Computed values

| Formula | Space group | System | Theory | Remark | Result |
|---|---|---|---|---|---|
| hexagonal lanthana | P-3m1 | Zr_La–V_O, charge +1, on the O site with 6 La at 2.73 Å, atom: O with 1 Zr at 2.23 Å, 4 La at 2.68 to 2.80 Å and 2 O at 2.78 to 2.80 Å, 2.2 Å from the defect | HSE06 ΔSCF on r2SCAN geometries | such values missed their lab check | O 1s BE shift referenced to the same crystallographic site in the pristine host 0.27 eV; O 1s core-level binding energy shift relative to the average over O sites in the perfect crystal 0.01 eV |
| amorphous In-Ga-Zn-O (In:Ga:Zn = 2:1:1) | - | O atom (of those within 4 Å) whose 1s level changes most at an O vacancy (charge +2) | r2SCAN ΔSCF | not checked against measurements; a learned potential made the glass; without the cell's charged background, about 0.2 eV higher per unit of positive charge; some sites aren't minima in HSE06; some sites include a lasting rearrangement of the glass | average O 1s binding energy shift of 34 sites with respect to the O average in the defect-free film 0.39 eV; O 1s core-level binding energy shift relative to the O average in the defect-free film (minimum over 34 sites) -1.02 eV; O 1s core-level binding energy shift relative to the O average in the defect-free film (maximum over 34 sites) 1.11 eV; relative O 1s binding energy (O mean in the defect-free film set to zero), mean across the 4 sites with 2 In + 1 Ga coordination 0.38 eV; mean shift in O 1s core-electron binding energy (ΔCEBE) across the 4 sites whose first coordination shell is 2 In, 1 Ga and 1 Zn, measured from the O average in the defect-free film 0.58 eV |
| hydroxylated (-111) surface of monoclinic HfO2 with 2.3 terminal and 2.3 bridging OH groups per nm² | - | O atom (in C6H19N3OTa; bonded to H and Ta, and to Hf of the surface; donating an H bond to O) of the adsorbed product of the step O-Ta(NMe2)4* + H2O → O-Ta(NMe2)3(OH)* + HNMe2 (earlier: Ta(NMe2)5 binds at O-H and loses NMe2 as HNMe2), θ = 0.76 nm⁻² | HSE06 ΔSCF on r2SCAN+rVV10 geometries | not checked against measurements; the product may have lower forms | O 1s core-level shift with respect to O bound to 2 H atoms in gaseous H2O -3.43 eV |
| amorphous In-Ga-Zn-O (In:Ga:Zn = 3:2:1) | - | O atom (neighbours Ga at 1.82 Å (which has 5 O), Zn at 1.91 Å (4 O), Zn at 1.93 Å (5 O)), defect-free quenched configuration #4 | r2SCAN ΔSCF | not checked against measurements; a learned potential made the glass | O 1s XPS binding energy shift vs. the mean over O atoms in the defect-free film -0.10 eV |
| amorphous In-Ga-Zn-O (In:Ga:Zn = 5:1:3) | - | O atom (neighbours Zn at 1.90 Å (which has 4 O), In at 2.07 Å (5 O), In at 2.11 Å (5 O); 2.89 Å from the defect) at an O vacancy (charge +2; the missing O was bonded to 3 In and 1 Zn; nearest metals Zn at 2.1 Å, In at 2.5 Å, In at 2.6 Å, In at 2.8 Å and Zn at 3.1 Å) | HSE06 ΔSCF on r2SCAN geometries | not checked against measurements; a learned potential made the glass; includes a lasting rearrangement of the glass; without the cell's charged background, about 0.2 eV higher per unit of positive charge | O 1s XPS binding energy shift vs. the mean over O atoms in the defect-free film -0.78 eV |
| 4H-SiC(11-20) with an overlayer of SiO2 | - | O atom (bonded to 1 H at 0.97 Å and 2 Si at 1.79 to 1.80 Å; bonded to the added H; 0.5 Å into the amorphous SiO2 from the interface) at N on C's site with added H (charge +2; 0.5 Å into the 4H-SiC from the interface) in a stack | PBEsol ΔSCF on HSE06 geometries | atoms' shifts narrowly missed their lab check; one small model of the interface | oxygen 1s binding energy minus its average over the interior of the amorphous SiO2 lacking the defect 3.28 eV; initial-state contribution to the O 1s core-level shift relative to the mean line position inside defect-free amorphous SiO2 3.92 eV; final-state term in ΔEB(O 1s), taking the interior mean of the defect-free amorphous SiO2 as zero -0.64 eV |
| amorphous In-Ga-Zn-O (In:Ga:Zn = 1:2:1) | - | O atom (neighbours Ga at 1.78 Å (which has 4 O), Ga at 1.80 Å (4 O); 3.77 Å from the defect) at an O vacancy (charge 0; the missing O was bonded to 1 In and 2 Ga; nearest metals Ga at 1.4 Å, Ga at 1.5 Å, In at 3.3 Å, In at 3.4 Å and Ga at 3.5 Å) | HSE06 ΔSCF on r2SCAN geometries | not checked against measurements; a learned potential made the glass; includes a lasting rearrangement of the glass | O 1s XPS binding energy shift vs. the mean over O atoms in the defect-free film -0.55 eV |
| Al2O3 on Si(001) | - | O atom (bonded to 3 Al at 1.70 to 1.95 Å; 3.8 Å from the defect's centre; 2.8 Å into the amorphous Al2O3 from the interface) at interstitial H (charge -1; 0.9 Å into the Si from the interface) in a stack | HSE06 ΔSCF | atoms' shifts narrowly missed their lab check; one small model of the interface | oxygen 1s binding energy minus its average over the interior of the amorphous Al2O3 lacking the defect -0.45 eV |
| amorphous HfO2 on amorphous InGaZnO4 | - | O atom (bonded to 3 Ga at 1.88 to 2.00 Å; 2.9 Å from the defect's centre; 4.8 Å into the amorphous InGaZnO4 from the other interface) at an O vacancy (charge 0; 6.5 Å into the amorphous InGaZnO4 from the interface) in a stack | PBEsol ΔSCF on HSE06 geometries | atoms' shifts narrowly missed their lab check; one small model of the interface | ΔBE (O 1s, same atom, with defect minus without) -0.35 eV; O 1s chemical shift due to initial-state effects, relative to the same atom in the defect-free system -0.09 eV; final-state component of the O 1s CLS vs. the same atom in the defect-free cell -0.26 eV |
| bare Pd(111) | - | O atom (in CO; bonded to C) of reacted Mo(CO)6 (split into C5MoO5 (on Pd) and CO (on Pd)), coverage 0.95 per nm² | r2SCAN ΔSCF on r2SCAN+rVV10 geometries | not checked against measurements; other products may be lower | core-level shift (CLS) of O 1s, after addition of the surface's pre-adsorption work function, with respect to O bound to C in the free hexacarbonylmolybdenum(0) molecule -3.76 eV; initial-state part of the O 1s shift (relative to O bonded to C in gaseous hexacarbonylmolybdenum, after adding the adsorbate-free surface's work function) -1.01 eV; final-state (screening) part of the O 1s shift (relative to O bonded to C in gaseous hexacarbonylmolybdenum, after adding the adsorbate-free surface's work function) -2.75 eV |
| hydroxylated anatase TiO2(001) slab with 4.7 terminally bound OH per nm² of surface | - | O atom (in C11H19O2Ti; bonded to C and Ti) of the adsorbed product of the step O-Ti(C5Me5)(OMe)2* + H2O → O-Ti(C5Me5)(OH)(OMe)* + MeOH (earlier: Ti(C5Me5)(OMe)3 binds at O-H and loses OMe as MeOH), θ = 0.78 nm⁻² | PBEsol ΔSCF on r2SCAN+rVV10 geometries | not checked against measurements; the real surface's full reconstruction is left out; the product may have lower forms | core-level O 1s binding-energy shift (relative to O bonded to C and Ti in gaseous Ti(C5Me5)(OMe)3) 0.65 eV |
| amorphous In-Ga-Zn-O (In:Ga:Zn = 10:1:1) | - | O atom (neighbours Ga at 1.88 Å (which has 4 O), Zn at 1.97 Å (4 O), In at 2.22 Å (5 O), In at 2.33 Å (5 O); 2.85 Å from the defect) at interstitial H (charge -1; as H on metal; nearest metals In at 1.8 Å, Zn at 2.7 Å, In at 2.9 Å, In at 3.3 Å and Ga at 3.3 Å) | LAK ΔSCF on r2SCAN geometries | not checked against measurements; a learned potential made the glass; the structure isn't a minimum in HSE06; usually not the lowest form at this charge; without the cell's charged background, about 0.2 eV higher per unit of positive charge | O 1s XPS binding energy shift vs. the mean over O atoms in the defect-free film 0.52 eV |